low-density amorphous InGaZnO4 (4.75 g/cm³), H atom (neighbours Ga at 1.63 Å (which has 3 O), In at 2.25 Å (5 O); nearest O at 2.64 and 2.67 Å) at an O vacancy holding one H (charge +1; as H on metal; the missing O was bonded to 2 Ga and 1 Zn; nearest metals Zn at 2.0 Å, Ga at 2.5 Å, Ga at 3.3 Å, In at 3.6 Å and In at 3.7 Å)
functional: LAK on r2SCAN geometries
remark: such values missed their lab check, which had only other elements; a learned potential made the glass; includes a lasting rearrangement of the glass
²H QCC (C_Q): 0.056 MHz
asymmetry parameter η of the electric field gradient tensor: 0.35